Simulation summary

Formula; Method; Remark; ΔE of reaction with adsorbates at infinite separation [eV]
CF3C(O)O(ads) → CF3CO(ads) + O(ads) on the Ru(0001) surface; r²SCAN+rVV10//rev-vdW-DF2; not checked against measurements; -0.51